Computed values

| formula | space group | functional | result |
|---|---|---|---|
| tetragonal SrCuSn6 | P4/mmm | r²SCAN | Cu 3d orbital occupancy per atom 9.7; occupied Cu 3d band centre relative to EF -3.44 eV; Sn 5s orbital occupancy per atom 1.6; occupied Sn 5s band centre relative to EF -6.88 eV; Sn 5p orbital occupancy per atom 2.6; occupied Sn 5p band centre relative to EF -3.23 eV |
| rhombohedral NiCo3Te8 | R-3m | r²SCAN+rVV10 | Ni 3d orbital occupancy per atom 8.8; occupied Ni 3d band centre relative to EF -2.52 eV; Co 3d orbital occupancy per atom 8.0; occupied Co 3d band centre relative to EF -1.69 eV; Te 5s orbital occupancy per atom 1.9; occupied Te 5s band centre relative to EF -11.51 eV |
| MgPt4Zn8 | I4/mmm | r²SCAN | Pt 5d orbital occupancy per atom 9.3; occupied Pt 5d band centre relative to EF -3.86 eV; Zn 3d orbital occupancy per atom 10; occupied Zn 3d band centre relative to EF -7.68 eV |
| orthorhombic Mn5PdPt6 | Immm | r²SCAN | Mn 3d orbital occupancy per atom 5.5; occupied Mn 3d band centre relative to EF -3.13 eV; Pd 4d orbital occupancy per atom 9.3; occupied Pd 4d band centre relative to EF -2.76 eV; Pt 5d orbital occupancy per atom 9.1; occupied Pt 5d band centre relative to EF -3.35 eV |
| monoclinic MoO2F | Cm | r²SCAN+U | Mo 4d orbital occupancy per atom 3.5; occupied Mo 4d band centre relative to EF -5.42 eV; O 2p orbital occupancy per atom 4.7; occupied O 2p band centre relative to EF -4.75 eV; F 2p orbital occupancy per atom 5.6; occupied F 2p band centre relative to EF -5.70 eV |
| orthorhombic Pb2GaAlS5 | Cmc2_1 | r²SCAN | Al 3p orbital occupancy per atom 1.6; S 3p orbital occupancy per atom 4.7; centre of gravity of the occupied S 3p states with respect to the top of the valence band -2.71 eV |
| tetragonal Zn2PI | I-42d | r²SCAN+rVV10 | Zn 3d orbital occupancy per atom 10; centre of gravity of the occupied Zn 3d states with respect to the top of the valence band -6.52 eV; P 3p orbital occupancy per atom 4.7; centre of gravity of the occupied P 3p states with respect to the top of the valence band -2.00 eV; I 5p orbital occupancy per atom 5.6; centre of gravity of the occupied I 5p states with respect to the top of the valence band -2.88 eV |
| triclinic C14H13N5OZn | P-1 | r²SCAN+rVV10 | Zn 3d orbital occupancy per atom 10; centre of gravity of the occupied Zn 3d states with respect to the top of the valence band -4.79 eV; C 2p orbital occupancy per atom 2.8; centre of gravity of the occupied C 2p states with respect to the top of the valence band -5.34 eV; O 2p orbital occupancy per atom 4.9; centre of gravity of the occupied O 2p states with respect to the top of the valence band -3.70 eV |
| tetragonal Mg2Rh4In2B | I4/mmm | r²SCAN | Rh 4d orbital occupancy per atom 8.5; occupied Rh 4d band centre relative to EF -2.58 eV; In 5s orbital occupancy per atom 1.2; occupied In 5s band centre relative to EF -6.48 eV; In 5p orbital occupancy per atom 2.3; occupied In 5p band centre relative to EF -3.34 eV |
| KAgZnS2 | Cmme | r²SCAN+rVV10 | K 3p orbital occupancy per atom 6.0; centre of gravity of the occupied K 3p states with respect to the top of the valence band -14.13 eV; Ag 4d orbital occupancy per atom 9.8; centre of gravity of the occupied Ag 4d states with respect to the top of the valence band -3.90 eV; Zn 3d orbital occupancy per atom 10; centre of gravity of the occupied Zn 3d states with respect to the top of the valence band -6.64 eV |
| Sc2CoCuGa4 | Amm2 | r²SCAN | Ga 4s orbital occupancy per atom 1.1; occupied Ga 4s band centre relative to EF -6.81 eV; Ga 4p orbital occupancy per atom 2.4; occupied Ga 4p band centre relative to EF -3.25 eV |
| tetragonal CdZnGa4S8 | P-4 | r²SCAN | Cd 4d orbital occupancy per atom 10; centre of gravity of the occupied Cd 4d states with respect to the top of the valence band -7.49 eV; Zn 3d orbital occupancy per atom 10; centre of gravity of the occupied Zn 3d states with respect to the top of the valence band -5.93 eV; Ga 4s orbital occupancy per atom 1.0; centre of gravity of the occupied Ga 4s states with respect to the top of the valence band -7.33 eV |
| Fe3RhIr12 | P4/mmm | r²SCAN | Fe 3d orbital occupancy per atom 6.5; occupied Fe 3d band centre relative to EF -3.54 eV; Rh 4d orbital occupancy per atom 8.1; occupied Rh 4d band centre relative to EF -3.69 eV; Ir 5d orbital occupancy per atom 7.9; occupied Ir 5d band centre relative to EF -3.58 eV |
| monoclinic Li8Bi2PdO10 | C2/m | r²SCAN | Bi 6s orbital occupancy per atom 1.0; centre of gravity of the occupied Bi 6s states with respect to the top of the valence band -9.07 eV; Bi 6p orbital occupancy per atom 1.1; centre of gravity of the occupied Bi 6p states with respect to the top of the valence band -4.50 eV; Pd 4d orbital occupancy per atom 8.5; centre of gravity of the occupied Pd 4d states with respect to the top of the valence band -1.79 eV |
| monoclinic AgRuF5 | C2/c | r²SCAN | Ag 4d orbital occupancy per atom 9.9; centre of gravity of the occupied Ag 4d states with respect to the top of the valence band -1.07 eV; Ru 4d orbital occupancy per atom 5.6; centre of gravity of the occupied Ru 4d states with respect to the top of the valence band -3.75 eV; F 2p orbital occupancy per atom 5.5; centre of gravity of the occupied F 2p states with respect to the top of the valence band -4.87 eV |
| monoclinic Ba6Ge2Br3Cl | C2/m | r²SCAN+rVV10 | Ba 5p orbital occupancy per atom 5.9; occupied Ba 5p band centre relative to EF -14.17 eV; Ge 4s orbital occupancy per atom 1.7; occupied Ge 4s band centre relative to EF -6.80 eV; Ge 4p orbital occupancy per atom 4.5; occupied Ge 4p band centre relative to EF -0.56 eV |